{"compound": "a-In-Ga-O (cation ratio In:Ga = 2:1)", "system": "O atom (bonded to 2 In and 1 Ga; 3.31 Å from the defect) at interstitial H (charge -1; as H on metal; nearest metals In at 1.9 Å, In at 2.0 Å, In at 2.3 Å, Ga at 3.2 Å and In at 3.3 Å)", "method": "HSE06 on r²SCAN geometries", "remark": "such values missed their lab check; a learned potential made the glass; usually not the lowest form at this charge", "oxygen-17 quadrupolar coupling C_Q [MHz]": 4.54}
{"compound": "a-Ga-Zn-O (cation ratio Ga:Zn = 5:1)", "system": "O atom (bonded to 2 Ga and 1 Zn; 3.39 Å from the defect) at an O vacancy holding two H (charge 0; as two H on metals; the missing O was bonded to 3 Ga; nearest metals Ga at 1.7 Å, Ga at 1.9 Å, Ga at 2.3 Å, Ga at 3.3 Å and Ga at 3.4 Å)", "method": "LAK on r²SCAN geometries", "remark": "such values missed their lab check; a learned potential made the glass", "oxygen-17 quadrupolar coupling C_Q [MHz]": 5.42}